Calculated properties

Q: What does r2SCAN+rVV10 give for the (0001) surface of AgBi4Te7 [P-3m1]?
A: The surface energy is 0.16 J/m².

Task: estimate the r2SCAN result for the (110) surface of Ba2BiInS5 [Cmc21].
Answer: surface energy 0.59 J/m²

Q: What does r2SCAN give for a (10-12) slab of CuCaAs [P6_3/mmc, #194]?
A: The surface energy is 0.92 J/m².

Q: What does r2SCAN+rVV10 give for a (001) slab of LaGeSe3 [P2_1/c, #14]?
A: The surface energy is 0.60 J/m².

Q: What does r2SCAN+rVV10 give for a (10-14) slab of alpha-Hg [R-3m, #166]?
A: The surface energy is 0.59 J/m².

Q: What does r2SCAN give for a (130) slab of Ni2Zr3Ge3 [Cmcm, #63] (without spin polarization)?
A: The surface energy is 1.70 J/m².

Q: What does r2SCAN give for the (110) surface of Ba3Ta5O15 [P4/mbm]?
A: The surface energy is 1.18 J/m².

Task: estimate the r2SCAN+rVV10 result for a (112) slab of kesterite SnZnCu2Se4.
Answer: surface energy 0.58 J/m²

Q: What does r2SCAN give for a (012) slab of Ag2BaTe2 [Pnma, #62]?
A: The surface energy is 0.43 J/m².

Task: estimate the PBEsol result for a (100) slab of Cr3C2 [Pnma, #62] (without spin polarization).
Answer: surface energy 3.53 J/m²

Q: What does PBEsol give for a (021) slab of Sn4La3 [Cmcm, #63]?
A: The surface energy is 0.85 J/m².

Q: What does r2SCAN give for a (0001) slab of CuBa2O2Cl [R-3m, #166]?
A: The surface energy is 0.48 J/m².

Q: What does r2SCAN give for the (100) surface of Na2SiO3 [Cmc21]?
A: The surface energy is 0.48 J/m².

Task: estimate the r2SCAN result for the (10-10) surface of Zr6NiSb2 [P-62m] (no spin).
Answer: surface energy 1.64 J/m²

Q: What does r2SCAN give for a (12-32) slab of PtSi64 [R-3m, #166]?
A: The surface energy is 1.44 J/m².

Q: What does r2SCAN+rVV10 give for a (011) slab of TeS4O14 [P2_1/c, #14]?
A: The surface energy is 0.30 J/m².

Q: What does r2SCAN+rVV10 give for a (110) slab of ZnMgSi2As4 [I-4, #82]?
A: The surface energy is 0.86 J/m².

Task: estimate the r2SCAN+rVV10 result for a (10-1) slab of Hg2Ge2As3P [C2, #5].
Answer: surface energy 0.71 J/m²

Task: estimate the r2SCAN result for the (0001) surface of Hf2GeC [P63/mmc].
Answer: surface energy 2.30 J/m²

Task: estimate the r2SCAN result for the (010) surface of BaRu3O9 [P21/m].
Answer: surface energy 0.72 J/m²

Task: estimate the r2SCAN result for the (130) surface of HfZr2N4 [Cmc21].
Answer: surface energy 1.66 J/m²

Task: estimate the r2SCAN result for a (001) slab of GeSCl2 [Pnna, #52].
Answer: surface energy 0.01 J/m²

Q: What does r2SCAN give for the (021) surface of YRhO3 [Pnma]?
A: The surface energy is 1.97 J/m².

Q: What does r2SCAN+rVV10 give for a (11-2) slab of AlInLi2Te4 [C2, #5]?
A: The surface energy is 0.46 J/m².